Calculated properties

[DFT (PBE)] triclinic Al1 In3 O10 P2 (space group P1) (remark: doubtful: it includes the strain energy of another functional's geometry): formation energy = -1.92 eV/atom
[DFT (PBE)] Fe3 Pt1, (111)-oriented film, thickness of about 11 Å, with substitution of the outermost Fe by Ru: net magnetic moment = 1.07 μB/atom
[DFT (PBEsol)] tetragonal Br4 Cd3 F2 (space group I4/mmm) (remark: without LO-TO splitting): highest zone-center phonon frequency = 481 cm-1
[HSE06@PBE] hexagonal diamond Si (space group P63/mmc), (0001) surface, 9.5 Å film, hydrogen-capped: electron affinity = 3.46 eV
[PW91] hexagonal-diamond Ge (space group P63/mmc), (11-20) surface, 8.0 Å film, hydrogen-capped: ionization energy = 4.69 eV
[SevenNet-0 (machine-learned potential)] trigonal Cd3 Mg2 S4 Se2 Zn1 (space group P3m1): bulk modulus = 51 GPa
[DFT (PBEsol)] trigonal Al3 Ga2 In1 N6 (space group P3m1), C_{N} (site 6 of 6), site fraction 1/18: lattice constant a = 3.199 Å, lattice constant c = 15.69 Å, mean distance from the doped site to its 3 nearest neighbours = 1.964 Å, change in volume per atom = 0.353 %
[DFT (r2SCAN)] Ge3Si (space group P63mc), (10-10) surface, 10.4 Å film, hydrogen-capped: electron affinity = 3.58 eV
[GFN1-xTB (tight binding)] beta-SiC: longitudinal speed of sound in a polycrystal = 11.46 km/s, transverse speed of sound in a polycrystal = 6.819 km/s, elastic Debye temperature = 1002 K; vs observed: longitudinal speed of sound 11.2 km/s (cubic), Debye temperature 1200 K (3C, 300 K); SiC (P63mc): transverse speed of sound 7.62 km/s (ceramic, pressureless sintered Regular Hexoloy, residual porosity, density 3.152 g/cm3, ultrasonic)
[DFT (PBEsol)] (100)-oriented monoclinic Mo5 Ti1 surface (space group P2/m), thickness t = 5.5 Å: work function = 3.94 eV
[DFT (r2SCAN)] A15 Mo3Os (space group Pm-3n): density of states within about 0.4 eV of the Fermi level = 0.926 states/eV per atom
[SevenNet-l3i5 (machine-learned potential)] Ge3 Pb1 S4, 2D sheet (remark: doubtful: the cell and its end members may not have kept one structure): energy of mixing from PbS and GeS as such sheets = 21.33 meV/atom